DFT results

With DFT-HSE06, we obtain for Al2SiO5/GaN(0001) interface with a nearby nitrogen vacancy (6.1 Å into GaN from interface 2, N-polarity (000-1) face of GaN touching Al2SiO5, 4 bonds to Ga) (remark: one site in one model; a metastable level; this method missed its lab check) a transition level above valence band of GaN (+2/+1) of 0.76 eV, a transition level below conduction band of GaN (+2/+1) of 2.45 eV, a transition level above valence band of amorphous Al2SiO5 (+2/+1) of 1.71 eV, a transition level below conduction band of amorphous Al2SiO5 (+2/+1) of 4.01 eV, a transition level above valence band of GaN (0/-1) of 3.21 eV and a transition level below conduction band of GaN (0/-1) of 0.00 eV.

With DFT-HSE06, we obtain for an N vacancy near the interface of Si3N4 on the polar faces of GaN (2.2 Å into the amorphous Si3N4 from interface 2, the N face, (000-1), of GaN against Si3N4, at a site bonded to 3 Si) (remark: one site in one model; a metastable level; its rebonding leaves an atom further out short of a bond; not converged with the cell's size; this method missed its lab check) a transition level above valence band of GaN (+2/+1) of 1.12 eV, a transition level below conduction band of GaN (+2/+1) of 2.09 eV, a transition level above valence band of amorphous Si3N4 (+2/+1) of 0.77 eV and a transition level below conduction band of amorphous Si3N4 (+2/+1) of 3.67 eV.

With TASK, we obtain for an O vacancy plus F close to the interface between SiO2 and the (1-100) face of GaN (a-SiO2 side of interface 1, d = 0.7 Å) (remark: one site in one model; a metastable level in HSE06; the same calculation in HSE06 missed its lab check) a transition level above valence band of GaN (0/-1) of 2.86 eV.

Calculations on C on Ga's site with added H near the interface of Al2O3 on GaN(0001) (3.3 Å deep in GaN, interface 1, Ga-face (0001) GaN/Al2O3) with DFT-r2SCAN (remark: one site in one model; a metastable level in HSE06; the passivant doesn't stay bonded at the defect; the same calculation in HSE06 missed its lab check) yield a transition level above valence band of GaN (+2/+1) of 1.57 eV and a transition level above valence band of GaN (+1/0) of 1.67 eV.